Task: estimate the rev-vdW-DF2 result for SiClI* → SiCl* + I* on C49 TiSi$_{2}$(021) (Si-terminated, a < c < b setting) (remark: not checked against measurements).
Answer: Δ$_{r}$E for separately adsorbed species -0.85 eV

Q: What does HSE06-D3(BJ)//r²SCAN+rVV10 give for the etch step HCl(g) → Cl (on 1 Ge) + H (on 1 O) (HCl splitting its H-Cl bond, starting over Ge and O) on clean (110) face of GeO$_{2}$ in the tetragonal rutile structure (1.07 nm² surface cell) (remark: not checked against measurements; sensitive to the slab's thickness)?
A: The energy of the product state with respect to the non-interacting reactants is -1.84 eV.

Task: estimate the HSE06-D3(BJ)//r²SCAN+rVV10 result for the reaction O-H* + Ta(NtBu)(NMe2)3 → O-Ta(NtBu)(NMe2)2* + HNMe2 (Ta(NtBu)(NMe2)3 = (tert-butylimido)tris(dimethylamido)tantalum) on methyl-terminated amorphous SiO$_{2}$ with residual OH (2.8 Si-CH$_{3}$ and 1.4 OH per nm²), a model of SiOCH (1.45 nm² supercell) (remark: not checked against measurements; one patch of a glass that a learned potential made; the slab may have a lower form).
Answer: ΔE$_{rxn}$ (separated reactants → adsorbed products) -2.21 eV, reaction energy from the separated reactants to the separated products -1.66 eV and reaction energy for desorption of the gaseous product 0.55 eV

Task: estimate the optB88-vdW//rev-vdW-DF2 result for the reaction CH3C(O)CHC(CH2)O* + O* → CH2C(O)CHC(CH2)O* + OH* on Rh(211) (remark: not checked against measurements).
Answer: Δ$_{r}$E for separately adsorbed species -0.33 eV

Task: estimate the RPBE//r²SCAN+rVV10 result for the reaction Ta(NMe2)5 → Ta(NMe2)4* + NMe2* (dissociative adsorption) on bare Mo(110) (1.12 nm² cell) (remark: not checked against measurements).
Answer: overall reaction energy, from the separated reactants to the product 0.91 eV and product energy referenced to the separated reactants, at the energetically preferred site found -0.19 eV

Q: What does rev-vdW-DF2 give for the reaction Hf(N(CH3)2)2(NH3)* → Hf(N(CH3)2)(NH3)* + N(CH3)2* on Hf/N-terminated HfN(100) (remark: this method puts whole depositions too far uphill; the program warned about an electronic state)?
A: The Δ$_{r}$E for separately adsorbed species is 1.14 eV.

Task: estimate the ωB97M-V//r²SCAN+rVV10 result for the reaction pyridine → C5H5N(H)* (in which the surface's O-H bond parts, with what it took from the surface in brackets) on amorphous Ta$_{2}$O$_{5}$ film surface with an areal OH density of 4.7/nm² (1.27 nm² supercell) (remark: not checked against measurements; one patch of a glass that a learned potential made; the product isn't quite the equation's; the slab has a lower form).
Answer: ΔE$_{rxn}$ (separated reactants → adsorbed products) -1.12 eV

Task: estimate the r²SCAN+rVV10 result for the reaction As (adatom) + Si (top layer) → As (top layer) + Si (adatom) (an adatom's exchange into the top layer) on clean Si$_{0.5}$Ge$_{0.5}$(001)-(2×1), coherently strained to the Si lattice constant (−2.0%) (2.36 nm² surface cell) (remark: not checked against measurements; one random arrangement of the alloy).
Answer: Δ$_{r}$E 0.21 eV and reaction energy to the product at the most stable site found -0.09 eV

Q: What does rev-vdW-DF2 give for the elementary reaction chain-C6* → CCCCC* + C* over Ru(0001) (chain-C6: a chain of bare carbon atoms) (remark: not checked against measurements)?
A: The Δ$_{r}$E for separately adsorbed species is -0.51 eV.

Task: estimate the ωB97M-V//r²SCAN+rVV10 result for the etch step *HfF2 + HF(g) → *HfF2-F + H (on 1 O) (HF splitting its H-F bond) on fluorinated monoclinic HfO2(001), with 7.6 bridging F per nm² (1.06 nm² surface cell) (remark: not checked against measurements; the surface is metastable, as it has a lower form).
Answer: reaction energy ΔE$_{r}$ from the isolated reactants to the product -1.66 eV

Task: estimate the r²SCAN+rVV10 result for the etch step (*Si)3SiF + F2(g) → (*Si)2SiF2 + *SiF (F2 breaking the Si-Si back bond) on Si(111) covered by 1 ML F (one per top Si atom) (1.15 nm² surface cell) (remark: not checked against measurements).
Answer: reaction energy ΔE$_{r}$ from the isolated reactants to the product -6.84 eV

Task: estimate the HSE06-D3(BJ)//r²SCAN+rVV10 result for the reaction Al (adatom) + Si (top layer) → Al (top layer) + Si (adatom) (an adatom's exchange into the top layer) on biaxially strained (+1.5%) clean Si(001)-(2×1) (2.44 nm² surface cell) (remark: not checked against measurements; a bare dimer is flat rather than buckled in some state; on this stretched face a flat dimer may be lower).
Answer: Δ$_{r}$E 0.28 eV and reaction energy to the product at the most stable site found 0.21 eV

Task: estimate the r²SCAN on r²SCAN+rVV10 geometries result for the reaction La-O + NH3 → La-NH2 + H-O of one molecule with one La-O bond in LaAlO$_{3}$ glass (lowest value found among bonds of this type) (remark: the same calculation in r2SCAN+rVV10 missed its lab check on reaction energies; a learned potential made the glass; the search is unsure in glasses with a metal; the attacked bond doesn't fully break).
Answer: reaction energy ΔE referenced to the isolated molecule and the bare glass, negative if favorable -0.48 eV

Q: What does r²SCAN+rVV10 give for the reaction Si-C + H2O → Si-OH + H-C of one molecule with one Si-C bond in amorphous silicon oxycarbide with 9% C and no H (modelled as Si42C10O64) (at one 1.87 Å bond picked as typical, with the attacked Si bonded to 2 O and 2 C, and the leaving C to 4 Si at angles of 101°, 105° and 127° to the bond) (remark: this method missed its lab check on reaction energies; the glass is a bond-switching model)?
A: The reaction energy ΔE referenced to the isolated molecule and the bare glass, negative if favorable is 1.31 eV.

Task: estimate the r²SCAN+rVV10 result for the reaction MoCl4* → MoCl3* + Cl* (further dissociation; following MoCl5 → MoCl4* + Cl*; the grafted Mo is bonded to four W of the surface) on bare W(110) (1.13 nm² cell) (remark: not checked against measurements; a structure isn't fully relaxed).
Answer: Δ$_{r}$E 0.07 eV

Q: What does r²SCAN+rVV10//rev-vdW-DF2 give for C$_{2}$H$_{4}$(ads) → 2 CH$_{2}$(ads) on NbSi$_{2}$(10-12) with Si termination (remark: not checked against measurements)?
A: The Δ$_{r}$E for separately adsorbed species is -0.40 eV.

Task: estimate the RPBE//rev-vdW-DF2 result for the reaction Mo(HBr)N* → MoN* + HBr* on Mo/N-terminated β-Mo2N(001) (remark: this method puts whole depositions too far uphill).
Answer: Δ$_{r}$E for separately adsorbed species 0.37 eV

Task: estimate the RPBE//rev-vdW-DF2 result for the dissociation of COH* into CO* and H* on N-terminated ε-TaN(10-11) (remark: not checked against measurements).
Answer: Δ$_{r}$E for separately adsorbed species -0.79 eV

Task: estimate the rev-vdW-DF2 result for the dissociation of SiBr$_{4}$* into SiBr$_{3}$* and Br* on Si-terminated hexagonal MoSi$_{2}$(10-11) (remark: not checked against measurements; the surface itself rearranges).
Answer: Δ$_{r}$E for separately adsorbed species -1.10 eV

Task: estimate the rev-vdW-DF2//r²SCAN+rVV10 result for the reaction Ru(EtCp)2 → C14H17Ru* + H* (by C-H scission, on the surface's metal atoms; Ru(EtCp)2 = bis(ethylcyclopentadienyl)ruthenium) at a full inhibitor layer of thiophene (bound by thiophene → C4H3S* + ½ H2; 3.9 per nm²), less one molecule per cell, on clean (100)-oriented TiN surface (1.78 nm² supercell) (remark: not checked against measurements; other bonds change too).
Answer: ΔE$_{rxn}$ (separated reactants → adsorbed products) 0.39 eV

Q: What does optB88-vdW//rev-vdW-DF2 give for Co(CO)$_{3}$(NO)* → Co(CO)$_{2}$(NO)* + CO* on Co(0001) (remark: this method puts whole depositions too far uphill; a ligand is bound by another atom than usual)?
A: The Δ$_{r}$E for separately adsorbed species is -0.15 eV.

Q: What does optB88-vdW//r²SCAN+rVV10 give for the reaction Ge-H* + Ge2H6 → Ge-GeH3* + GeH4 on Ge(100)-(2×1), with one H on each dimer atom (1.28 nm² cell) (remark: not checked against measurements)?
A: The ΔE$_{rxn}$ (separated reactants → adsorbed products) is -0.55 eV, the reaction energy from the separated reactants to the separated products is -0.34 eV and the reaction energy for desorption of the gaseous product is 0.20 eV.

Q: What does PBE0-D3(BJ) on r²SCAN+rVV10 geometries give for the reaction Si-O + H2 → Si-H + H-O of one molecule with one Si-O bond in fluorosilicate glass (SiOF) with 7% F (modelled as Si36F8O68) (at one 1.62 Å bond picked for a low transition state, with the attacked Si bonded to 1 F and 3 O, and the leaving O to 2 Si at an angle of 135° to the bond) (remark: the same calculation in r2SCAN+rVV10 missed its lab check on reaction energies; the glass is a bond-switching model)?
A: The reaction energy ΔE referenced to the isolated molecule and the bare glass, negative if favorable is 0.75 eV.

Q: What does RPBE//rev-vdW-DF2 give for CH$_{3}$CH$_{2}$C(ads) → CH$_{3}$CHC(ads) + H(ads) on Al-terminated γ-TiAl(110) (remark: not checked against measurements)?
A: The Δ$_{r}$E for separately adsorbed species is 0.08 eV.